Computed values

Ga4Al2Sb5As in C222, #21 | HISS (remark: doubtful: the cell and its end members may not have kept one structure) | excess enthalpy over a mechanical mixture of F222 Ga2AlSb3 and F222 Ga2AlAs3: 14.89 meV/atom
Ga2AlSbAs2 in C222, #21 | PET-MAD-S 1.6 (machine-learned potential) (remark: doubtful: the cell and its end members may not have kept one structure) | excess enthalpy over a mechanical mixture of F222 Ga2AlSb3 and F222 Ga2AlAs3: 32.07 meV/atom